Computed values

the product complex of the gas-phase ligand exchange MoOF4 + TiCl4 → MoOClF3 + TiCl3F, singlet | ωB97M-V//ωB97X-D3(BJ) (remark: not checked against measurements) | enthalpy at 298 K relative to the separated reactants -44.4 kJ/mol
amorphous phase of La₂Si₂O₇, reaction Si-O + HBr → Si-Br + H-O of one molecule with one Si-O bond, one bond chosen as representative, 1.66 Å long, coordination 4 O at the attacked Si and 2 Si at the leaving O, angle at that O 118° | r²SCAN+rVV10 (remark: not checked against measurements; a learned potential made the glass; other bonds change too; the search is unsure in glasses with a metal) | energy of the molecule beside the bond before it reacts (relative to the free gas and the empty glass) 1.91 eV
bulk ZnF2 (P42/mnm), etch reaction ZnF2(s) + 2 THF(g) → ZnF2(THF)2(g) | ωB97M-V//r²SCAN+rVV10 (remark: only r2SCAN+rVV10 has a lab check's verdict) | overall reaction energy per atom removed 1.06 eV
transition state of the gas-phase silylation Ti(CH3)2Cp2 + Si2H6 → Ti(SiH3)(CH3)Cp2 + SiH3CH3, on the singlet surface | ωB97X-D3(BJ) | magnitude of the imaginary frequency 72 cm-1 | total Hirshfeld charge on the first reactant's atoms 0.56 e
beta-Ga₂O₃, N_O-S_O complex, charge -1, on the O site with 4 Ga at 1.87 to 2.07 Å and the O site with 3 Ga at 1.84 to 1.94 Å, atom: S with 3 Ga at 2.16 to 2.31 Å, part of the defect | r²SCAN | Bader charge of S (ground state) -1.00 e
the gas-phase dissociation V(O)Et3 → V(O)Et2 + C2H5 | ωB97M-V//ωB97X-D3(BJ) (remark: not checked against measurements) | bond dissociation energy at 0 K 1.93 eV
HfZrO₄ (Pc), Si_Hf-Va_O complex, O site, CN = 2 Hf + 1 Zr, ⟨d⟩ = 2.11 Å, M = 0 μB (q = 0) and 1 μB (q = -1), metastable geometry for q = 0 | DD-r²SCAN | mass-weighted displacement ΔQ between the charge states (0/-1) 4.63 amu^½ Å | largest displacement of an atom between the charge states (0/-1) 0.62 Å
PH3 adsorbed on Ge(111), with one Cl on each top Ge atom, coverage 0.80 per nm², intact | r²SCAN+rVV10 | shortest nonbonded distance from adsorbate P to surface Cl 3.50 Å | largest change in P-H bond length on adsorption 0.001 Å
aqueous cleavage of the Si-O bond of Si(OH)3-OH by acetic acid, 3 added explicit waters, c(etchant) = 1 mol/L, along the associative path | LC-ωPBE-D3(BJ)/SMD//B3LYP-D4 (remark: this method missed its lab check) | Gibbs energy of the intermediate relative to the separated reactants (adduct, 25 °C) 51.2 kJ/mol
[Ce(C₂O₄)₂(OH)(H₂O)₂]²⁻(aq), distorted capped trigonal prismatic, doublet, ligand bound by 4 carboxyl O; ligand, in any protonation state: oxalate | ωB97M-V/SMD//B3LYP-D4 with no outer waters | intrinsic atomic orbital charge on Ce 1.42 e | mean intrinsic atomic orbital charge per oxalate ligand -1.51 e | intrinsic atomic orbital charge on the hydroxide ligand -0.54 e | mean intrinsic atomic orbital charge per water ligand 0.07 e | intrinsic atomic orbital charge on the most positive H 0.425 e | spin population on Ce 1.01
interstitial H atom just below the stepped (211) surface of iridium, 1.4 H atoms/nm², lowest-energy site 2.15–4.3 Å below the surface | rev-vdW-DF2 | absorption energy (H taken from gaseous ½ H2, negative if exothermic) 1.04 eV
isolated W adatom at the B-type step (triangular microfacet) on Al(111) | GGA-PBEsol (remark: the same calculation in r2SCAN+rVV10 missed its lab check on metal adatoms; the adatom is metastable, as it's lower once it enters or rearranges the surface; the adatom is partly embedded, or the surface buckles under it) | adsorption energy at the step's foot, from the free atom (negative if bound) -6.577 eV
MgZn₃Se₄ (P-43m), Sc_Mg, ordered alloy | r²SCAN with HSE06 band edges + a polaron self-interaction correction (remark: less sure for a partly filled d or f shell; the host's gap may be too narrow; this method missed its lab check) | transition level above valence band (+1/0) 2.42 eV | transition level below conduction band (+1/0) 0.22 eV
amorphous 4:1:1 indium-gallium-zinc oxide, O vacancy with one H 2.9 Å away (charge 0; as H on metal; the missing O was bonded to 3 In and 1 Zn; the metals nearest to the vacant site are In at 2.1 Å, In at 2.2 Å, Zn at 2.3 Å, In at 2.3 Å and In at 3.6 Å) | HSE (remark: not checked against measurements; a learned potential made the glass; it may ionize in a larger cell) | energy relative to the mean of the two neighbouring charge states (positive if this form is never stable) 0.41 eV
Hf(HCl)(NH2)CpCl adsorbed on Hf/N-terminated HfN(100) | optB88-vdW//rev-vdW-DF2 (remark: the same calculation in rev-vdW-DF2 missed its lab check; some starts fell apart, so it may be short-lived) | formation energy (against Hf(s), CH4(g), HCl(g), NH3(g) and H2(g)) -0.01 eV
Si/Os(0001) (single adatom) | transition-state theory on r²SCAN+rVV10 (remark: this method missed its lab check on barriers) | rate per path of hopping in the easiest direction (25 °C) 250000 s⁻¹ | rate per path of hopping in the easiest direction (100 °C) 7.5e+06 s⁻¹ | rate per path of hopping in the easiest direction (250 °C) 3.7e+08 s⁻¹ | rate per path of hopping in the easiest direction (400 °C) 3.2e+09 s⁻¹
gaseous SiH(OSiH3), name: hydrido(siloxo)silicon | G0W0@ωB97X-D3(BJ)//ωB97X-D3(BJ) (remark: not checked against measurements) | binding energy of occupied level 9 (counted from the highest, with levels of like energy grouped) 31.0 eV
Au, Mo_Au-Va_Au complex, in the lowest-lying minimum on its diffusion path | GGA-PBEsol (remark: this method missed its lab check) | relaxation volume -7.9 Å³
gas-phase N₂⁺ formation via e⁻ + Co(CO)(NO)(N₂) → Co(CO)(NO) + N₂⁺ + 2e⁻ | CCSD(T)//ωB97X-D3(BJ) (remark: not checked against measurements; some of this molecule's thresholds have a large triples correction) | thermochemical threshold energy at 0 K 16.36 eV
amorphous SiO2 with 4.1 OH per nm², reaction O-H* + O-GaCl2* → (O)2GaCl* + HCl (later ligand exchange; following O-H* + GaCl3 → O-GaCl2* + HCl; the grafted Ga is bonded to one O and one OH of the surface), 1.45 nm² cell | HSE06-D3(BJ)//r²SCAN+rVV10 (remark: r2SCAN+rVV10 missed its lab check on barriers; one patch of a glass that a learned potential made; other bonds change too) | reverse barrier (from the adsorbed products) 0.34 eV | overall barrier (largest rise from any state to a later one, desorption included) 1.85 eV
arsenic vacancy near the Al₂O₃/In₀.₅Ga₀.₅As(110) interface, interface 2, lower (110) surface of In₀.₅Ga₀.₅As adjoining Al₂O₃: site 9.1 Å within In₀.₅Ga₀.₅As, bonded to 2 Ga + 2 In | r²SCAN (remark: one site in one model; shallow levels aren't counted) | stable charge across the gap of In0.5Ga0.5As 1 e
gaseous ScCl3(NCMe), name: (acetonitrile)trichloroscandium | CCSD(T)//ωB97X-D3(BJ) (remark: not checked against measurements) | vertical ionization energy 10.74 eV | adiabatic ionization energy 9.92 eV | vertical electron affinity -0.03 eV | adiabatic electron affinity (the anion is rearranged) 1.37 eV | anion vertical detachment energy (the anion is rearranged) 3.22 eV
Al–N bond cleavage in Al(OH)₂(H₂O)-NH₂ (a cluster model of AlN) by HCl in aqueous solution, with 3 extra waters treated explicitly, 1 mol L⁻¹ preassembled etchant, metal first coordinates the incoming group | PBE0-D3(BJ)/SMD//B3LYP-D4 (remark: this method missed its lab check; the metal has fewer neighbors than in many solids, so may react far more easily than its film; the metal may hold too few waters; ωB97M-V's barriers on metals are below measured ones) | Gibbs energy barrier at 25 °C (largest rise from the reactants or any minimum reached first) 41.0 kJ/mol | log10 of the Eyring rate per bond in s⁻¹ (25 °C, 1 mol/L of preassociated etchant) 5.6
P63mc ZnO containing 1.2×10²¹ cm⁻³ of Ge_Zn substitutional defects (2.78% of Zn sites), ordered doping, neutral 3m-symmetry centers, lattice parameters constrained to undoped r2SCAN values, excluding spin-orbit coupling | HSE06 on r²SCAN geometries (remark: not checked against measurements; another form is close in energy, and other methods may prefer it) | Fermi level above the conduction band edge (undoped host with as many electrons in rigid bands) 1.663 eV | density of states at the Fermi level (undoped host with as many electrons in rigid bands) 2.9e+21 per eV per cm³
a-Ta₂O₅ with OH coverage of 4.7 nm⁻², surface O atom (bonded to H and Ta, and to Al of the adsorbate; 0.8 Å below the adsorbate-free surface's top heavy atom; one of 2 alike) beside the adsorbed product of the step O-H* + AlMe2Cl → O-AlMeCl* + CH4, coverage 0.79 × 10¹⁴ cm⁻² | r²SCAN+rVV10 (remark: one small patch, and a learned potential made the glass; the surface is metastable, as it has a lower form; the product may have lower forms) | bond length O-H 0.96 Å | bond length O-Ta 2.06 Å | bond length O-Al (to the adsorbate) 1.93 Å
otherwise H-covered diamond(110) surface, reaction PH2* → PH* + H* (decomposition of an adsorbed fragment; the group's H moves to a surface C atom that is bonded to its site) at two bonded surface atoms (C-PH2 and bare C), simulation cell of area 1.07 nm² | HSE06-D3(BJ)//r²SCAN+rVV10 (remark: its k-points omit Γ, so the gap may be too wide) | calculated gap of the thin slab with its surface states (before the step) 2.99 eV | highest occupied level of the slab (before the step, relative to vacuum) -4.33 eV | lowest unoccupied level of the slab (before the step, relative to vacuum) -1.34 eV | calculated gap of the thin slab with its surface states (at the transition state) 2.16 eV | calculated gap of the thin slab with its surface states (with the products adsorbed) 2.24 eV
bare m-ZrO₂(001) surface, ordered monolayer of the phosphonic acid C12H27O3P (R-PO(OH)2 → RPO3H* + H*, R = dodecyl, H* on a surface anion), 2.48 molecules/nm², 2 per cell | optB88-vdW on rev-vdW-DF2 geometries (remark: not checked against measurements; the surface may rebuild to a lower form; protons moved, so the layer isn't quite the equation's product; includes a rearrangement of the surface) | reaction energy per molecule (from the uncoated surface and the gas, negative if favourable) -4.90 eV
reaction Al(N(CH3)2)(Cp)* → Al(N(CH3)2)* + (Cp)* on Al/Cu-terminated η2-CuAl(001) (axes b < c < a) | harmonic transition-state theory on RPBE//rev-vdW-DF2 | log10 of the forward rate constant in s⁻¹ (200 °C) 6.2 | log10 of the forward rate constant in s⁻¹ (300 °C) 7.2 | log10 of the forward rate constant in s⁻¹ (400 °C) 7.9 | log10 of the backward rate constant in s⁻¹ (300 °C, per site at unit coverages) 7.0
monoclinic HfO₂(010) sandwiched between TiN(001) electrodes, O atom (bonded to 3 Hf at 1.97 to 2.78 Å; 3.0 Å from the defect's centre; 4.5 Å into the monoclinic HfO2(010) from the electrode's outer plane) at interstitial O (4.1 Å into the monoclinic HfO2(010) from the electrode's outer plane) in a stack | LAK ΔSCF on r²SCAN geometries (remark: atoms' shifts narrowly missed their lab check; one small model of the interface; the stack has a lower, rebuilt form; includes a wider rearrangement of the stack; atoms move off their sites; the oxide's binding energies are probably too high) | core-level O 1s binding energy (from the Fermi level, calibrated to one measured line) 530.74 eV
Si3N4 on the polar faces of Al0.25Ga0.75N, N atom (bonded to 3 Si at 1.65 to 2.01 Å; 1.6 Å from the defect's centre; 3.7 Å into the amorphous Si3N4 from the interface at the N face (000-1) of Al0.25Ga0.75N) at an N vacancy (charge +1; 2.3 Å into the amorphous Si3N4 from the interface at the N face (000-1) of Al0.25Ga0.75N) in a stack | PBEsol ΔSCF on HSE06 geometries (remark: atoms' shifts narrowly missed their lab check; one small model of the interface; includes a wider rearrangement of the stack; a bond of the stack has broken; a lower structure may be missing) | core-level N 1s binding-energy shift (relative to the same atom without the defect) 0.28 eV | initial-state part of the N 1s shift (relative to the same atom without the defect) 0.10 eV | final-state (screening) part of the N 1s shift (relative to the same atom without the defect) 0.18 eV
IrSi (Pnma), Na_Si | r²SCAN (remark: not checked against measurements; may not be converged with the cell's size) | solution energy (against bulk Na and bulk Si) 3.60 eV
gaseous HfCp2(NH2), name: amidobis(cyclopentadienyl)hafnium | binary-encounter-Bethe (BEB) theory on G0W0 levels//ωB97X-D3(BJ) (remark: not checked against measurements) | electron-impact ionization rate coefficient (Maxwellian electrons, kT = 2 eV) 3.4e-15 m³/s | electron-impact ionization rate coefficient (Maxwellian electrons, kT = 3 eV) 1.5e-14 m³/s | electron-impact ionization rate coefficient (Maxwellian electrons, kT = 5 eV) 6.7e-14 m³/s | electron-impact ionization rate coefficient (Maxwellian electrons, kT = 10 eV) 2.8e-13 m³/s